First-principles data

dissociation of adsorbed HCOOH into adsorbed CHOH and O on C2H5-precovered Ru(10-15) (5.9 C2H5 per nm²), 1.35 nm² of surface per periodic cell by rev-vdW-DF2 (remark: this method missed its lab check on clean surfaces' barriers; the layer rearranges into a higher form than its reference, and a lower one may exist; the layer rearranges into a lower form than its reference; the layer has a lower arrangement that the search missed; the search may have missed a lower arrangement of the layer) → Ea,rev (from separately adsorbed products) 1.62 eV